Within r2SCAN+rVV10, a two-dimensional (2D) nanosheet of Y2Bi2Se3Te3 in Cm (N = 2 layers) is found to have a calculated minimum direct band gap of 0.437 eV.

Within PBEsol+D3(BJ), a sheet of gamma-GaSe in R3m (1 layer) is found to have an electron affinity χ of 3.57 eV. Experiment gives GaSe (phase not stated) an electron affinity of 3.35 eV.